First-principles data

Crystal; Symmetry; Theory; Result
In2O3; Pnma, no. 62; r²SCAN; E(VB) − E(VB−1) 0.00 eV
CaFePdGe2; I-4m2; r²SCAN; "volume dependence of the magnetic moment, ∂ln m/∂ln V 0.60; bulk modulus of elasticity 90.3 GPa"
Tl4VF7; C2/m, no. 12; r2SCAN+U; "modulus of rigidity 10.2 GPa; Young's modulus (Y) 27.4 GPa; negative ratio of transverse to axial strain 0.34; theoretical density 7.14 g cm⁻³; bulk modulus of elasticity 25.7 GPa; universal anisotropy factor AU 1.9"
Zr4Ti3; P63/m, no. 176; r²SCAN; "Zr 4d PDOS at EF (states/eV/Zr atom) 0.89; Ti 3d PDOS at EF (states/eV/Ti atom) 0.85"
Pb2Mo(PO4)(P2O7); P21/c, no. 14; r2SCAN+U; "lead 6s occupation number per atom 1.9; lead 6s band centre (filled states only, valence band top at zero) -5.74 eV; lead 6p occupation number per atom 0.8; lead 6p band centre (filled states only, valence band top at zero) -4.46 eV; molybdenum 4d occupation number per atom 4.0; molybdenum 4d band centre (filled states only, valence band top at zero) -2.52 eV"
Ti3Pt4Bi2Sb2; I-42m, no. 121; r²SCAN; "titanium 3d occupation number per atom 2.8; titanium 3d band centre (filled states only, valence band top at zero) -2.02 eV; platinum 5d occupation number per atom 9.0; platinum 5d band centre (filled states only, valence band top at zero) -4.03 eV; bismuth 6s occupation number per atom 1.7; bismuth 6s band centre (filled states only, valence band top at zero) -11.35 eV"
Ca3Al11; Immm, no. 71; r²SCAN; "spectral width of the indefinite-permittivity range 0.00 eV; mean interband ε″ (800–2500 nm) 49"
LiVO(AsO4); Pnma, no. 62; r2SCAN+U; net magnetization 0.00 μ_B/atom
LaHICl; P63mc, no. 186; r2SCAN+rVV10; formation energy per atom -1.84 eV per atom
LiPmSe2; R-3m, no. 166; r²SCAN; "n-type DOS effective mass 1.1 m_e; conduction band effective density of states Nc at room temperature 3e+19 cm⁻³; gap to the next-higher conduction band 2.64 eV; hole effective mass 0.74 m_e; mdh* 1.5 m_e; NV (300 K) 4.7e+19 cm⁻³"
ordered Mg0.5Cd0.25Zn0.25Se; I-42m, no. 121; r2SCAN+rVV10; "modulus of rigidity 18.7 GPa; Young's modulus (Y) 50.4 GPa; negative ratio of transverse to axial strain 0.35; theoretical density 4.39 g cm⁻³; bulk modulus of elasticity 55.3 GPa; universal anisotropy factor AU 1.1"
MgNi4P2; P42/mnm, no. 136; r²SCAN; "interband contribution to ε2 at 0.5 eV 91; interband contribution to ε2 at 0.75 eV 68; interband contribution to ε2 at 1 eV 42; interband contribution to ε2 at 1.25 eV 38; interband contribution to ε2 at 1.5 eV 24; interband contribution to ε2 at 2 eV 15"
AgAl4Te7; Pmn21, no. 31; r2SCAN+rVV10; V/N 35.0 Å³/atom
BaAgScSe2S; Cmcm, no. 63; r²SCAN; "Vzz(Sc) 1.39 ×10²¹ V/m²; asymmetry parameter η of the Sc EFG tensor 0.04; magnitude of CQ(Sc) 7.40 MHz; highest NQR transition frequency for Sc 1.59 MHz; Vzz(Se) 6.73 ×10²¹ V/m²; asymmetry parameter η of the Se EFG tensor 0.64"
C13H10O3S4; P-1, no. 2; r2SCAN+rVV10 shifted to the HSE06 gap; "long-wavelength index of refraction 2.15; high-frequency dielectric constant ε∞ 4.63; refractive index n (λ = 589 nm) 1.73; long-wavelength refractive-index anisotropy 1.014; birefringence (λ = 589 nm) 0.822; direct optical absorption onset E_onset at 1 μm⁻¹ 1.30 eV"
Fr2NaBiBr6; Fm-3m, no. 225; r2SCAN+rVV10; "pressure coefficient of the band gap dE_g/dP 7.2 meV/GPa; calculated dE_g/d ln V -0.14 eV; calculated direct-gap volume deformation potential aV -0.61 eV; bulk modulus of elasticity 20.2 GPa"